Calculations on GePb₅Sn₂ (Imm2) with r2SCAN meta-GGA yield an energy of formation of 0.17 eV/atom.
With optB88-vdW, we obtain for AgAl₄CoRh₂ (R-3m) (remark: doubtful: it includes the strain energy of another functional's geometry) an energy of formation of -0.61 eV/atom.
With SevenNet-l3i5 (machine-learned potential), we obtain for Ca2Ni3 (P-3m1) an energy of formation of -0.15 eV/atom.
Calculations on Al₂Ge₂InPtSr₃ (Amm2) with DFT-LDA (remark: doubtful: it includes the strain energy of another functional's geometry) yield an energy of formation of -0.71 eV/atom.
With r2SCAN-L, we obtain for SrRh6Sn3As (P-6m2) (remark: doubtful: it includes the strain energy of another functional's geometry) an energy of formation of -0.51 eV/atom.
Calculations on Zr4Pd5In (P4/mmm) with r2SCAN+SOC yield an energy of formation of -0.61 eV/atom.
Calculations on La12Pb3Al (P4/mmm) with r2SCAN+SOC (remark: doubtful: it includes the strain energy of another functional's geometry) yield an energy of formation of -0.43 eV/atom.
With PET-OMat-S (machine-learned potential), we obtain for Cl₄I₂K₂Te (I4/m) an energy of formation of -1.26 eV/atom.
With optB88-vdW, we obtain for BrI₃In₂La₂O₄ (I4mm) an energy of formation of -2.19 eV/atom.
Calculations on CdLi₂Se₄Si (Pmn2₁) with r2SCAN meta-GGA yield an energy of formation of -0.98 eV/atom.
Calculations on MgNi₃ (I4/mmm) with r2SCAN meta-GGA yield an energy of formation of -0.01 eV/atom.
With r2SCAN meta-GGA, we obtain for B₂Ni₅ (Cmmm) (spin-polarized, FM) an energy of formation of -0.10 eV/atom.
With r2SCAN+rVV10, we obtain for Al₃CoIrNiZr₃ (P-62m) (remark: doubtful: it includes the strain energy of another functional's geometry) an energy of formation of -0.76 eV/atom.
With PET-MAD-S 1.6 (machine-learned potential), we obtain for Mg2CdSe2Te (Cmc21) an energy of formation of -1.13 eV/atom.
With PET-OMat-S+D3(BJ) (machine-learned potential), we obtain for YAlCl6 (C2) an energy of formation of -2.20 eV/atom.
With PET-OMat-S (machine-learned potential), we obtain for Mg₄SSe₄Sn₄Te₃ (P1) an energy of formation of -0.69 eV/atom.